First-principles data

We ran r²SCAN on monoclinic LaYFe₂Ge₄ [#6] and found that its n(La 5d) per atom summed over filled states is 2.3, its normalized first moment of the occupied La 5d projected density of states about EF is -2.68 eV, its n(La 4f) per atom summed over filled states is 0.2, its normalized first moment of the occupied La 4f projected density of states about EF is -1.75 eV, its n(Y 4d) per atom summed over filled states is 2.1 and its normalized first moment of the occupied Y 4d projected density of states about EF is -2.58 eV.
We ran r2SCAN+rVV10 on tetragonal FrI₂F [#123] and found that its ⟨q_Bader⟩(Fr) is 0.88 e, its ⟨q_Bader⟩(I) is -0.04 e and its ⟨q_Bader⟩(F) is -0.81 e.
When monoclinic Rb₂CeSc₂Se₆ [#12] is calculated with HSE, the calculated direct band gap is 2.03 eV, the calculated energy gap including spin-orbit interaction is 1.75 eV and the calculated minimum direct band gap with spin-orbit coupling is 1.83 eV.
When monoclinic RbWCl₆ [#15] is calculated with r2SCAN+U+rVV10, the n(Rb 4p) per atom summed over filled states is 6.0, the DOS-weighted average of E − E_VBM over occupied Rb 4p states is -9.37 eV, the n(W 5d) per atom summed over filled states is 4.1, the n(Cl 3p) per atom summed over filled states is 5.4 and the DOS-weighted average of E − E_VBM over occupied Cl 3p states is -2.50 eV.